First-principles data

When B on C's site next to a vacancy of Si in 4H-SiC (P63mc) (on the hexagonal site of C and the quasi-cubic site of Si, net spin 1 μB at charge -2 and 0 μB at charge -3) is calculated with HISS (remark: the same atoms are lower as another defect; such values missed their lab check), the spectral width of the emission at T = 0 K (h⁺ capture, initial q = -3) is 0.41 eV.